DFT results

r2SCAN run on gadolinium pyrogermanate (space group C2/m) finished: elastic tensor component C11 = 253 GPa, elastic tensor component C12 = 89.8 GPa, elastic tensor component C13 = 103 GPa, elastic tensor component C22 = 156 GPa, elastic tensor component C23 = 105 GPa, elastic tensor component C33 = 173 GPa
r2SCAN run on Zr2PtCu (space group Amm2) finished: elastic tensor component C11 = 224 GPa, elastic tensor component C12 = 135 GPa, elastic tensor component C13 = 116 GPa, elastic tensor component C22 = 184 GPa, elastic tensor component C23 = 109 GPa, elastic tensor component C33 = 231 GPa
r2SCAN run on Tl2Pt5S6 (space group P21/c) finished: elastic tensor component C46 = 1.7 GPa
r2SCAN run on Sc4Ir2Pd (space group R-3m) finished: elastic tensor component C11 = 193 GPa, elastic tensor component C12 = 94.7 GPa, elastic tensor component C13 = 99.6 GPa, elastic tensor component C33 = 178 GPa, elastic tensor component C44 = 61.2 GPa, elastic tensor component C14 = 15.7 GPa
r2SCAN+rVV10 run on Sn3TeSeS (space group P21/m) finished: elastic tensor component C46 = -7.0 GPa
r2SCAN run on VNi6 (space group R-3m) (remark: elastically unstable) finished: elastic tensor component C11 = 381 GPa, elastic tensor component C12 = 184 GPa, elastic tensor component C13 = 124 GPa, elastic tensor component C33 = 443 GPa, elastic tensor component C44 = 37.2 GPa, elastic tensor component C14 = 77.7 GPa
r2SCAN+U+rVV10 run on Rb2VBr6 (space group Immm) finished: elastic tensor component C11 = 35.0 GPa, elastic tensor component C12 = 6.8 GPa, elastic tensor component C13 = 13.3 GPa, elastic tensor component C22 = 33.9 GPa, elastic tensor component C23 = 13.5 GPa, elastic tensor component C33 = 26.3 GPa
r2SCAN run on chalcopyrite magnesium silicon nitride finished: elastic tensor component C11 = 326 GPa, elastic tensor component C12 = 97.6 GPa, elastic tensor component C13 = 161 GPa, elastic tensor component C33 = 212 GPa, elastic tensor component C44 = 182 GPa, elastic tensor component C66 = 122 GPa